Calculated properties

rocksalt-structured Zn0.67Mg0.33O with substitutional Sn (2.08% of cation sites) and charge-compensating cation vacancies (2.08% of cation sites), zero external stress, random alloy modelled by one Zn30Mg16SnO48 SQS; HSE06 on r2SCAN+rVV10 geometries (remark: this method missed its lab check); calculated band gap (counting any defect levels) 3.4 eV
oxygen-deficient tetragonal HfO2 (P42/nmc), 6.25% of O sites vacant with no charge compensation, Hf32O60 cell at its equilibrium lattice parameters; LDA (remark: not checked against measurements; the tetragonal cell is distorted, and is tetragonal only on average); calculated band gap (counting any defect levels) 0.4 eV
gallium-doped Hf0.5Zr0.5O2 in the polar Pca2_1 phase, Ga on 6.25% of cation sites with compensating V_O on 1.56% of O sites, film orientation (111), biaxial strain -1%, one Hf15Zr15Ga2O63 SQS, switching path: uniform, via Pbcm, oxygen through the cation planes; HSE06 on r2SCAN+rVV10 geometries; calculated band gap (at the transition state) 4.9 eV
non-polar orthorhombic (Pbcn) HfO2 with Al on 12.5% of the cation sites and compensating vacancies on 3.12% of the O sites, with the dopants filling adjacent cation planes in turn, normal to the polar phase's a axis, stress-free, Hf28Al4O62 cell; r2SCAN+rVV10 (remark: not checked against measurements); calculated band gap (counting any defect levels) 4.6 eV
polar orthorhombic (Pca21) ZrO2 with Mg on 6.25% of the cation sites and compensating vacancies on 3.12% of the O sites, stress-free, one quasi-random Zr30Mg2O62 cell, uniform polarization reversal with oxygen crossing the cation planes, through Pbcm; HSE06 on r2SCAN+rVV10 geometries; calculated band gap (at the transition state) 4.9 eV
perovskite KNbO3, (001) film at -3% biaxial strain, space group P4mm; LDA (remark: not checked against measurements); calculated band gap 1.7 eV
monoclinic (P21/c) HfO2 with Sr on 3.12% of the cation sites and compensating vacancies on 1.56% of the O sites, clamped to the polar phase's (111) plane at -2% biaxial strain, in its own lowest orientation, one quasi-random Hf31SrO63 cell; HSE06 on r2SCAN+rVV10 geometries (remark: not checked against measurements; the monoclinic phase is strongly distorted); calculated band gap (counting any defect levels) 5.6 eV
substoichiometric antipolar Pbca HfO2 missing 1.56% of its oxygen atoms, with the vacancies uncompensated, Hf32O63 cell at its equilibrium lattice parameters; HSE06 on r2SCAN+rVV10 geometries (remark: not checked against measurements); calculated band gap (counting any defect levels) 2.8 eV
polar orthorhombic (Pca21) Hf0.5Zr0.5O2 with Ta on 3.12% of the cation sites and N on 1.56% of the anion sites, zero external stress, random alloy modelled by one Zr16Hf15TaO63N SQS; HSE06 (remark: not checked against measurements); calculated band gap (counting any defect levels) 5.1 eV
polar orthorhombic (Pca21) HfO2 with Ce on 6.25% of the cation sites, Hf30Ce2O64 SQS supercell, one configuration, matched to the polar phase's (001) plane at -3% biaxial strain, own lowest-energy orientation; HSE06 on r2SCAN+rVV10 geometries (remark: not checked against measurements); calculated band gap (counting any defect levels) 4.1 eV
yttrium-doped wurtzite Al0.75Sc0.25N (16.7% of cation sites), (0001) film, ε_xx = ε_yy = -1%, single SQS cell (Al28Sc12Y8N48), lowest unconstrained switching pathway found, 48 f.u. switched; HSE06 on r2SCAN+rVV10 geometries; calculated band gap (at the transition state) 3.8 eV
gadolinium-doped Hf0.5Zr0.5O2 in the polar Pca2_1 phase, Gd on 6.25% of cation sites with compensating V_O on 1.56% of O sites, Hf15Zr15Gd2O63 SQS supercell, one configuration, matched to the polar phase's (111) plane at -3% biaxial strain, own lowest-energy orientation; PBEsol (remark: not checked against measurements; 4f levels left out); calculated band gap (counting any defect levels) 3.4 eV
rutile titanium(IV) oxide; G0W0@PBEsol on r2SCAN+rVV10 geometries (remark: not checked against measurements); calculated band gap 3.6 eV; vs experiment: band gap = 3.0 eV (rutile, direct)
RP Sr3Zr2O7, (001) film at 0% biaxial strain, space group Cmc21; HSE06 on r2SCAN+rVV10 geometries (remark: not checked against measurements); calculated band gap 5.4 eV
Ruddlesden-Popper Ba2SnO4 in I4/mmm; DD-PBE0 on r2SCAN+rVV10 geometries; calculated band gap 5.0 eV
planar-constrained hexagonal h-AlN with 4.17% of the cations replaced by Li and 8.33% by Ti, zero external stress, random alloy modelled by one Al42Ti4Li2N48 SQS; PBEsol (remark: the same calculation in HSE06 missed its lab check); calculated band gap (counting any defect levels) 1.5 eV
antimony-doped tetragonal Hf0.5Zr0.5O2 (space group P42/nmc) with Sb on 12.5% of its cation sites and compensating vacancies on 3.12% of its O sites, zero external stress, random alloy modelled by one Hf14Zr14Sb4O62 SQS; HSE06 (remark: not checked against measurements; the tetragonal cell is distorted, and is tetragonal only on average); calculated band gap (counting any defect levels) 3.9 eV
yttrium-doped Hf0.5Zr0.5O2 in the polar Pca2_1 phase, Y on 6.25% of cation sites with compensating V_O on 1.56% of O sites, film orientation (111), biaxial strain +3%, one Hf15Zr15Y2O63 SQS, switching path: uniform, via Pbcm, oxygen through the cation planes; HSE06 on r2SCAN+rVV10 geometries; calculated band gap (at the transition state) 4.9 eV
polar orthorhombic (Pca21) Hf0.5Zr0.5O2 with Si on 6.25% of the cation sites, (111) film, ε_xx = ε_yy = 0%, single SQS cell (Hf15Zr15Si2O64), lowest unconstrained switching pathway found, 32 f.u. switched; HSE06 on r2SCAN+rVV10 geometries; calculated band gap (at the transition state) 5.7 eV
zb-Al0.67Sc0.33N with 4.17% of the cation sites and 4.17% of the N sites left vacant for charge compensation, zero external stress, random alloy modelled by one Al30Sc16N46 SQS; HSE06 on r2SCAN+rVV10 geometries (remark: this method missed its lab check); calculated band gap (counting any defect levels) 2.3 eV
zinc-blende phase of AlN in which calcium substitutes for 4.17% of the cations and oxygen for 4.17% of the anions, zero external stress, random alloy modelled by one Al46Ca2N46O2 SQS; HSE06 on r2SCAN+rVV10 geometries (remark: this method missed its lab check); calculated band gap (counting any defect levels) 4.0 eV
monoclinic (P21/c) ZrO2 with Gd on 6.25% of the cation sites and compensating vacancies on 1.56% of the O sites, clamped to the polar phase's (111) plane at +1% biaxial strain, in its own lowest orientation, one quasi-random Zr30Gd2O63 cell; LDA (remark: not checked against measurements; 4f levels left out); calculated band gap (counting any defect levels) 3.5 eV
monoclinic HfO2 (P21/c) alloyed with Sn at 6.25% of the metal sites, Hf30Sn2O64 SQS supercell, one configuration, matched to the polar phase's (111) plane at -2% biaxial strain, own lowest-energy orientation; HSE06 on r2SCAN+rVV10 geometries (remark: not checked against measurements; the monoclinic phase is strongly distorted); calculated band gap (counting any defect levels) 5.9 eV
monolayer ZrSe2 on a polar monolayer of α-In2Se3-type In2S3, 1×1 on 1×1 cells, the polar layer strained to fit, the polar layer's dipole towards ZrSe2, which lies on its fourfold side; r2SCAN+rVV10 (remark: not checked against measurements); calculated band gap 0.5 eV